DFT results

Si(100)-(2×1), with one H on each dimer atom, after adding 5.1 HF per nm², one impact of a neutral 25 eV Ar atom, incident along the normal, on a line that passes 1.55 Å from F 0.4 Å above the top and 1.44 Å from Si 0.5 Å below the top, slab at 0 K by r²SCAN molecular dynamics (remark: not checked against measurements; one trajectory, not a mean) → Ar kinetic energy after reflection 2.15 eV, kinetic energy of reflected argon normalised to its impact energy (E/E0) 8.6 %, off-normal exit angle of the reflected Ar projectile 12 °, change in flight direction of the Ar projectile on reflection 168 °
α-quartz SiO2(0001) hydroxylated with 9.7 geminal silanols per nm², one impact of a neutral 25 eV Ar atom, incident along the normal, aimed at a point 0.1 Å from the highest Si atom, on a line that passes 1.36 Å from O at the top and 1.42 Å from O 0.2 Å below the top, slab at 0 K by r²SCAN molecular dynamics (remark: not checked against measurements; the total energy wasn't well conserved; one trajectory, not a mean) → Ar kinetic energy after reflection 1.31 eV, kinetic energy of reflected argon normalised to its impact energy (E/E0) 5.2 %
chlorinated monoclinic-phase HfO2(-111), 2.3 nm⁻² terminal Cl plus 6.9 nm⁻² bridging Cl, one impact of a neutral 15 eV Ar atom, incident along the normal, aimed at a point 0.1 Å from the highest Hf atom, on a line that passes 0.10 Å from Hf at the top and 1.27 Å from O 1.5 Å below the top, slab at 0 K by r²SCAN molecular dynamics (remark: not checked against measurements; one trajectory, not a mean) → Ar kinetic energy after reflection 5.09 eV, kinetic energy of reflected argon normalised to its impact energy (E/E0) 33.9 %, off-normal exit angle of the reflected Ar projectile 15 °, change in flight direction of the Ar projectile on reflection 165 °
reconstructed F-terminated amorphous Al2O3, one impact of a neutral 25 eV Ar atom, incident along the normal, on a line that passes 0.41 Å from Al 1.6 Å below the top and 1.94 Å from O 0.8 Å below the top, slab at 0 K by r²SCAN molecular dynamics (remark: not checked against measurements; one trajectory, not a mean; a learned potential made the glass) → Ar kinetic energy after reflection 1.51 eV, kinetic energy of reflected argon normalised to its impact energy (E/E0) 6.0 %, off-normal exit angle of the reflected Ar projectile 40 °, change in flight direction of the Ar projectile on reflection 140 °
clean (111) surface of copper, one impact of a neutral 75 eV Ar atom, incident along the normal, aimed at a point 0.1 Å from the middle of the widest gap between the top atoms, on a line that passes 1.36 Å from Cu at the top and 1.47 Å from Cu at the top, slab at 0 K by r²SCAN molecular dynamics (remark: one trajectory, not a mean) → Ar kinetic energy after reflection 3.82 eV, kinetic energy of reflected argon normalised to its impact energy (E/E0) 5.1 %, off-normal exit angle of the reflected Ar projectile 13 °, change in flight direction of the Ar projectile on reflection 167 °
one-layer-thick 2D WS2, one impact of a neutral 15 eV Ar atom, incident along the normal, aimed at a point 0.1 Å from the highest W atom, on a line that passes 1.77 Å from S at the top and 1.80 Å from S at the top, slab at 0 K by r²SCAN molecular dynamics (remark: not checked against measurements; one trajectory, not a mean) → Ar kinetic energy after reflection 5.40 eV, kinetic energy of reflected argon normalised to its impact energy (E/E0) 36.0 %, off-normal exit angle of the reflected Ar projectile 0 °, change in flight direction of the Ar projectile on reflection 180 °